Computed values

DFT-LDA predicts that a neutral Na vacancy (10-fold site) in Na4CdAs2 in R-3m (28-atom cell, from the pure elements) (remark: doubtful: it includes the strain energy of another functional's geometry) has an E_form of 1.85 eV. PET-MAD-S 1.6 (machine-learned potential) gives a neutral missing P atom (site 3 of 8) in ordered In₀.₅Ga₀.₂₅Al₀.₂₅P in Pm, no. 6 (32-atom simulation cell, with respect to the elemental phases) an E_form of 3.89 eV. r2SCAN meta-GGA gives a neutral missing Cu atom (site 3 of 3) in Al₆Cu₃Ru in P3m1, no. 156 (30-atom simulation cell, with respect to the elemental phases) an E_form of 1.51 eV. DFT (PBEsol) predicts that a neutral As self-interstitial in ordered In₀.₇₅Ga₀.₂₅As in P-4m2, no. 115 (32-atom simulation cell, with respect to the elemental phases) has an E_form of 2.42 eV. r2SCAN meta-GGA gives a neutral Ta-on-Hf antisite (site 2 of 2) in a sheet of Hf3TaSe8 (36-atom cell, from the pure elements) an E_form of 2.04 eV. PET-OMat-S (machine-learned potential) predicts that a neutral N vacancy (next to 2 Hf and 4 Ti) in HfTi4C2N3 in C2/m (30-atom cell, from the pure elements) has an E_form of 2.84 eV. MACE-MPA-0 (machine-learned potential) predicts that a neutral missing Si atom (6-fold site) in Sc₃Si₅ in P31m, no. 157 (24-site supercell, μ_Sc at the Sc-rich limit) has an E_form of -0.39 eV. vdW-DF predicts that a neutral missing In atom (9-fold site) in In₅AgY₃ in P31m, no. 157 (27-atom simulation cell, with respect to the elemental phases) (remark: doubtful: it includes the strain energy of another functional's geometry) has an E_form of 0.50 eV. r2SCAN+SOC predicts that a neutral Al interstitial in Sr2Zn4InAl3 in P-4m2 (30-atom cell, from the pure elements) has an E_form of 1.26 eV. r2SCAN meta-GGA gives a neutral missing Se atom (site 1 of 2) in BiInSe₂ in R3m, no. 160 (28-atom simulation cell, with respect to the elemental phases) (remark: doubtful) an E_form of 2.08 eV. r2SCAN+rVV10 gives a neutral missing Ti atom (site 2 of 2) in Ti₄Ba₃O₉ in R-3m, no. 166 (32-atom simulation cell, with respect to the elemental phases) an E_form of 1.95 eV. DFT (PBEsol) gives a neutral missing Ce atom (18-fold site) in Pt₄CeB in P6/mmm, no. 191 (36-atom simulation cell, with respect to the elemental phases) an E_form of 3.84 eV. HSE06 hybrid DFT gives a neutral missing Pd atom (site 1 of 4) in Ag₂Pd₉Mo in P4/mmm, no. 123 (24-atom simulation cell, with respect to the elemental phases) (remark: doubtful: it includes the strain energy of another functional's geometry) an E_form of 1.60 eV. MS0 predicts that a neutral missing Mg atom (site 1 of 2) in Y₃Mg₂ in P4/mmm, no. 123 (40-site supercell, μ_Y at the Y-rich limit) (remark: doubtful: it includes the strain energy of another functional's geometry) has an E_form of 1.50 eV. r2SCAN meta-GGA gives a neutral missing Cu atom in CuPdHf₄ in Cmmm, no. 65 (36-atom simulation cell, with respect to the elemental phases) an E_form of 1.29 eV. MACE-MPA-0 (machine-learned potential) predicts that a neutral missing Rh atom (site 1 of 2) in PtRh₃ in I4/mmm, no. 139 (32-site supercell, μ_Pt at the Pt-rich limit) has an E_form of 1.51 eV.